Computed values

| formula | symmetry | case | theory | remark | result |
|---|---|---|---|---|---|
| bare Al(111) surface | - | etch step CH3Cl(g) → CH3 (on 1 Al) + Cl (on 1 Al) (CH3Cl breaking its C-Cl bond), surface unit cell of 1.10 nm² | transition-state theory on rev-vdW-DF2//r2SCAN+rVV10 | not checked against measurements | log10 of the rate of crossing the barrier in s⁻¹ (from the gas at 1 Torr, per free site, 25 °C) -1.8; log10 of the rate of crossing the barrier in s⁻¹ (from the gas at 1 Torr, per free site, 250 °C) 0.7; log10 of the rate of crossing the barrier in s⁻¹ (from the gas at 1 Torr, per free site, 600 °C) 2.2; log10 of the rate constant of crossing the barrier in s⁻¹ (from the adsorbed state, 25 °C) 4.3; log10 of the rate constant of crossing the barrier in s⁻¹ (from the adsorbed state, 250 °C) 8.1; log10 of the rate constant of crossing the barrier in s⁻¹ (from the adsorbed state, 600 °C) 10.3 |
| 4H-SiC(000-1), with one H on each top C atom | - | etch step (*Si)3CH + O(g) → (*Si)3C• + OH(g) (O• taking H), 0.98 nm² cell | RPBE//r2SCAN+rVV10 | not checked against measurements; on the hexagonally stacked one of this polytype's two terraces; the gas has taken charge in one state, which semilocal DFT tends to put too low | adsorption energy before reaction (negative if bound) -0.37 eV |
| the reaction MoF5* → MoF4* + F* on Mo(110) precovered with 7.1 CH3 per nm² | - | 1.12 nm² cell | harmonic transition-state theory on RPBE//rev-vdW-DF2 | the barrier may be too high, as the path starts above the reactants' lowest state; may be too fast, as any rise to the separated fragments isn't counted | log10 of the reaction probability per collision from the gas (300 °C, if the layer doesn't block it) -8.9 |
| HI on Ru(0001) with 6.9 preadsorbed Cl atoms per nm² | - | 1.02 nm² surface supercell | rev-vdW-DF2 | - | net Bader charge on the adsorbate 0.22 e; work function change on adsorption -0.40 eV; highest harmonic wavenumber of the adsorbate 2066 cm-1 |
| gaseous CF3COF | - | name: trifluoroacetyl fluoride | binary-encounter-Bethe (BEB) theory on G0W0 levels//ωB97X-D3(BJ) | not checked against measurements | total electron-impact ionization cross section at 200 eV 8.04 Å²; total electron-impact ionization cross section at 500 eV 5.37 Å²; total electron-impact ionization cross section at 1000 eV 3.43 Å² |
| ZrF₄(s) | C2/c | etch reaction ZrF4(s) + 2 Hacnac(g) → ZrF2(acnac)2(g) + 2 HF(g) (acnac = 4-iminopent-2-en-2-olate) | rev-vdW-DF2//r2SCAN+rVV10 | only r2SCAN+rVV10 has a lab check's verdict | overall reaction energy per atom removed 1.99 eV |
| gas-phase dissociative ionization e⁻ + Sc(NHMe)3 → Sc(NHMe)2⁺ + NHMe + 2 e⁻ | - | - | ωB97M-V//ωB97X-D3(BJ) | not checked against measurements | thermochemical threshold energy at 0 K 9.45 eV |
| amorphous InGaZnO4 (cooled at 3 K/ps) | - | In atom (bonded to 5 O; 3.87 Å from the defect) at an O vacancy holding one H (charge -1; as H on metal; the missing O was bonded to 1 In, 1 Ga and 1 Zn; nearest metals Zn at 1.7 Å, In at 2.0 Å, Ga at 2.6 Å, Ga at 3.4 Å and Ga at 3.6 Å) | HSE06 on r2SCAN geometries | such values missed their lab check, which had only other elements; a learned potential made the glass; metals trap two of the electrons, and in HSE06 such forms are almost never as stable as charge +1 | quadrupole coupling C_Q of ¹¹⁵In 185 MHz |
| amorphous GaZnO_x (Ga/Zn = 1/1) | - | O atom (bonded to 1 Ga and 2 Zn; 2.75 Å from the defect) at an O vacancy (charge 0; the missing O was bonded to 2 Ga and 1 Zn; nearest metals Ga at 1.2 Å, Ga at 1.7 Å, Zn at 2.7 Å, Ga at 3.1 Å and Zn at 3.3 Å) | DFT (r2SCAN) | such values missed their lab check; a learned potential made the glass; the sign means little, as η is near 1 | quadrupole coupling C_Q of ¹⁷O 3.60 MHz; field-gradient asymmetry η 0.96 |
| elementary step CH₃OH* → CH₃O* + H* on O-covered Rh(111) with 11.9 preadsorbed O atoms per nm² | - | 1.01 nm² surface supercell | harmonic transition-state theory on optB88-vdW//rev-vdW-DF2 | the same calculation in rev-vdW-DF2 missed its lab check on clean surfaces' barriers | log10 of the forward rate constant in s⁻¹ (200 °C) -1.1; log10 of the forward rate constant in s⁻¹ (300 °C) 1.4; log10 of the forward rate constant in s⁻¹ (400 °C) 3.1; log10 of the backward rate constant in s⁻¹ (300 °C, per site at unit coverages) 11.0; log10 of the reaction probability per collision from the gas (300 °C, if the layer doesn't block it) -8.1 |
| hydroxylated monoclinic-phase HfO₂(1̄11) at 2.3 terminal plus 2.3 bridging OH per nm² | - | reaction O-H* + ZrI4 → O-ZrI3* + HI (first ligand exchange), 1.31 nm² surface cell | HSE06-D3(BJ)//r2SCAN+rVV10 | - | calculated gap of the thin slab with its surface states (before the step) 5.93 eV; highest occupied level of the slab (before the step, relative to vacuum) -7.75 eV; lowest unoccupied level of the slab (before the step, relative to vacuum) -1.82 eV |
| atomic nitrogen occupying a subsurface interstice of nickel/silicon-terminated NiSi(010) | - | a, b, c labelled so that b < a < c, 1.7 N atoms per square nanometre, most stable site no deeper than 2.15 Å | rev-vdW-DF2 | a host atom moved far off its site; metastable, as a structure with a displaced host atom lies lower | vibrational frequency of N in the fixed host (lowest of three modes) 258 cm⁻¹; vibrational frequency of N in the fixed host (middle of three modes) 423 cm⁻¹; vibrational frequency of N in the fixed host (highest of three modes) 769 cm⁻¹ |
| adsorbate-free (0001) surface of the α polymorph of Al₂O₃ | - | band of the umbrella of CH3 bonded to N (3 modes per cell) at the reacting site after the step SiMe2(NMe2)2 → SiMe2(NMe2)* + NMe2*, 1.4 nm² supercell | r2SCAN+rVV10 | such values missed their lab check in r2SCAN+rVV10; other bonds also changed, which the equation doesn't show; the product may have lower forms | harmonic wavenumber (intensity-weighted mean) 1427 cm-1; harmonic wavenumber with D in place of H 1071 cm-1 |
| amorphous InGaO_x (In/Ga = 1/1) | - | O atom (neighbours Ga at 1.85 Å (which has 5 O), Ga at 2.02 Å (5 O), In at 2.19 Å (6 O), In at 2.31 Å (6 O)), pristine structure from quench run 8, 1 eV line broadening, absolute energy scale set by the measured peak of ZnO | r2SCAN with half a core hole | such values missed their lab check; a learned potential made the glass | onset of the O K-edge absorption (where the cross-section reaches 0.25 Mb) 532.75 eV; centroid of the O K-edge absorption (over 528 to 548 eV) 538.92 eV; peak energy of the O K-edge absorption (1st of 2 peaks) 536.3 eV; peak energy of the O K-edge absorption (2nd of 2 peaks) 539.5 eV |
| monoclinic O₂Zr | - | fluorine on the oxygen site adjacent to nitrogen on the oxygen site, charge -1, spin 1/2, on the O site with 4 Zr at a mean 2.21 Å and the O site with 3 Zr at a mean 2.09 Å, about C1 symmetry, nucleus: Zr with 7 O at 2.05 to 2.30 Å, 3.3 Å from the atom with the most spin | hybrid DFT (HSE06) | hardly checked against measurements for such a metal; the orbital term is left out, and may be large; the isotropic part lacks core polarization | axial ⁹¹Zr hyperfine coupling b (A∥ = a + 2b) -1.86 MHz |
| pristine Ta(110) | - | ordered monolayer of the amine C6H7N (R-NH2 → RNH2*, R = phenyl) | optB88-vdW on rev-vdW-DF2 geometries | not checked against measurements; a small difference, which magnifies errors; at one density or more, not every molecule is bonded to the surface; at one density or more, a ring has leant over, and binds through its carbons | reaction energy per added molecule (on going from 3.72 to 4.35 per nm², negative if favourable) -1.7 eV; reaction energy per added molecule (on going from 4.35 to 5.21 per nm², negative if favourable) 2.5 eV |